Calculated properties

Calculations on Co5Ge3 (Cmmm) with PBEsol+DMFT yield a largest lasting moment of a d shell in the paramagnet of 0.385 μB, a largest instantaneous moment of a d shell of 1.431 μB and a mass enhancement of the quasiparticles of 1.602.

Calculations on Ta6FeC3S6 (C2/m) with PBEsol+DMFT (remark: doubtful: the result may owe much to the strain of another method's geometry) yield a largest lasting moment of a d shell in the paramagnet of 0.394 μB and a largest instantaneous moment of a d shell of 1.548 μB.

Calculations on Fe3Ni (Immm, no. 71) with PBEsol+DMFT yield a largest lasting moment of a d shell in the paramagnet of 1.948 μB and a largest instantaneous moment of a d shell of 2.429 μB.

Calculations on MgNi2 (Fd-3m, no. 227) with PBEsol+DMFT yield a largest lasting moment of a d shell in the paramagnet of 0.129 μB, a largest instantaneous moment of a d shell of 0.964 μB and a mass enhancement of the quasiparticles of 1.625.

Calculations on La2Fe2O3S2 (I4/mmm, no. 139) (under uniaxial strain of +2.4% in the [110] direction, other dimensions fixed) with PBEsol+DMFT yield a largest lasting moment of a d shell in the paramagnet of 3.794 μB and a largest instantaneous moment of a d shell of 3.824 μB.

With PBEsol+DMFT, we obtain for Hf2Nb2WC5 (R-3m, no. 166) a largest lasting moment of a d shell in the paramagnet of 0.000 μB, a largest instantaneous moment of a d shell of 1.652 μB and a mass enhancement of the quasiparticles of 1.024.

Calculations on 1T-niobium disulfide (-0.5% [0001] uniaxial strain) with PBEsol+DMFT yield a largest lasting moment of a d shell in the paramagnet of 0.163 μB, a largest instantaneous moment of a d shell of 1.675 μB and a mass enhancement of the quasiparticles of 1.112.

With PBEsol+DMFT, we obtain for BaCoZnAl (R3m, no. 160) (+1.5% (11-20) biaxial strain) a largest lasting moment of a d shell in the paramagnet of 0.293 μB, a largest instantaneous moment of a d shell of 1.360 μB and a mass enhancement of the quasiparticles of 1.345.